DFT results

| Compound | Case | Method | Nearest-neighbor Ir-Te distance (charge state +1) [Å] | Distance of the Ir atom from the lattice site, charge +1 [Å] | Nearest-neighbor Ir-Ge distance (charge state -3) [Å] | Distance of the Ir atom from the lattice site, charge -3 [Å] |
|---|---|---|---|---|---|---|
| α-GeTe | Ir substituting for Ge (Ir$_{Ge}$) | hybrid DFT (HSE06) | 2.68 | 0.29 | 2.44 | 3.00 |